trigonal In₅AlB₂N₈ in P3m1, trigonal, under 3 GPa pressure
functional: r2SCAN
remark: doubtful: the gap is so narrow that the bands may be crossed or inverted
calculated smallest direct gap: 0.095 eV

trigonal SnZn₅Se₂Te₄ in P3m1, trigonal
functional: PBEsol0
calculated smallest direct gap: 1.800 eV

monoclinic Al₃GaSe₆ in Cm, monoclinic
functional: PBEsol
calculated smallest direct gap: 1.926 eV

rhombohedral Mg₂Cd₃S₂Te₃ in R3m, rhombohedral
functional: GW (G₀W₀@r2SCAN)
calculated smallest direct gap: 1.557 eV

C16H11ITe in P1
functional: DD-r2SCANH
calculated smallest direct gap: 2.165 eV

InAl2BP4 in Cm
functional: LDA
calculated smallest direct gap: 0.509 eV

rhombohedral CaPb₂Br₆ in R-3m, rhombohedral
functional: MS0
calculated smallest direct gap: 3.061 eV

rhombohedral Cu₃NbSeTe₃ in R3m, rhombohedral
functional: HSE06
calculated smallest direct gap: 2.247 eV
directional harmonic mean hole mass ⟨1/mh*⟩⁻¹: 0.405 m0

ScTiO3 in Pmn21
functional: LDA
calculated smallest direct gap: 0.387 eV

triclinic C₁₀H₈Cl₂F₂N₂Pt in P-1, triclinic, under 1.5 GPa pressure
functional: HSE06+D3(BJ)
calculated smallest direct gap: 3.704 eV

hexagonal TlPbGeO₃F in P-6m2, hexagonal
functional: LAK
calculated smallest direct gap: 3.279 eV

NaO2Cl in C2/c
functional: HSE06
calculated smallest direct gap: 4.348 eV